{"formula": "Hf3Nb3Pt2", "sg": "Pmm2", "case": "on the lattice of Ta3Nb3Pt2", "xc": "AM05", "average DOS within approximately ±0.2 eV of the Fermi level [states/eV per atom]": 0.629}
{"formula": "TaMoAsBi", "sg": "Imm2, orthorhombic", "xc": "DFT-PBEsol", "average DOS within approximately ±0.2 eV of the Fermi level [states/eV per atom]": 0.836, "average Fermi velocity [10⁵ m/s]": 3.326}